Calculated properties

compound & symmetry & case & functional & remark & result \\
\hline
monoclinic hafnia & P21/c & Al substituting for Hf adjacent to a H interstitial (Al_Hf–H_i), charge 0 & DFT-r2SCAN & - & Bader atomic charge at a single O site (distance to defect centre: 3.1 Å) -1.29 e; Bader atomic charge at a single Hf site (distance to defect centre: 3.1 Å) 2.65 e; partial charge q from Bader analysis of one O atom 3.2 Å away from the defect center, the lower in signed value of 2 types there -1.36 e; Bader charge on a single O atom at 3.2 Å from the defect centre, the higher of 2 distinct values there -1.30 e; Bader atomic charge at a single Hf site (distance to defect centre: 3.3 Å) 2.64 e; Bader atomic charge at a single O site (distance to defect centre: 3.5 Å) -1.36 e \\
interstitial H in amorphous In-Zn oxide (In:Zn = 1:5) & - & 150-atom sample no. 6 & HISS + transition-state theory with r²SCAN prefactors & a learned potential made the glass; the activation energy is too high, to judge by measurements & log10 of the defect diffusivity in cm²/s, charge +1, 100 °C -14.6; log10 of the defect diffusivity in cm²/s, charge +1, 200 °C -12.0; log10 of the defect diffusivity in cm²/s, charge +1, 300 °C -10.3; log10 of the defect diffusivity in cm²/s, charge +1, 400 °C -9.1 \\
EtCOOH adsorbed on α-cristobalite SiO2(101) with 2.4 OSiMe3 and 2.4 OH per nm² & - & coverage 0.61 per nm², intact & ωB97M-V//r²SCAN+rVV10 & not checked against measurements; distant slab atoms move, so it may depend on the cell's size; one of several forms of this termination; at best metastable, as a reacted form is lower in r2SCAN+rVV10 & adsorption energy, negative when adsorption is favourable -0.88 eV \\
pseudomorphic Ta/Ir(110) & - & - & r²SCAN+rVV10 & this method missed its lab check on wetting & incremental formation energy per atom of layer 1 vs. unstrained bulk metal (negative values indicate wetting) -1.13 eV; formation energy per atom of monolayer 2 relative to the unstrained bulk metal 0.45 eV; formation energy per atom of monolayer 3 relative to the unstrained bulk metal 0.12 eV; change in surface energy on adding the first monolayer, relative to the bulk metal -1.74 J/m2; first-layer binding energy per atom with respect to isolated gas-phase atoms (positive if bound) 9.43 eV; energy per film atom to move the first monolayer from on top of the substrate to just below its top layer -0.65 eV \\
gas-phase dissociative ionization e⁻ + Sn(OH)(OiPr) → Sn(OH)⁺ + OiPr + 2 e⁻ & - & - & ωB97M-V//ωB97X-D3(BJ) & not checked against measurements & 0 K thermochemical limit for the reaction 10.24 eV \\
ZnO (zinc(II) oxide) & - & F substituting for O adjacent to Li substituting for Zn (F_O–Li_Zn), charge 0, atom: O with 1 Li at 1.93 Å and 3 Zn at 1.93 to 1.94 Å, 1.9 Å from the defect & HSE06 ΔSCF on r²SCAN geometries & such values missed their lab check & O 1s binding energy shift with respect to the pristine bulk -0.59 eV \\
Σ39 (752)[-111] symmetric tilt grain boundary in fcc Ir & - & - & DFT-r2SCAN & not checked against measurements & work of separation (W_sep) 4.45 J/m2 \\
pseudomorphic Au/Rh(100) & - & - & r²SCAN+rVV10 & - & in-plane biaxial strain relative to the film's own bulk fcc (100) (positive = tensile) -7.6 % \\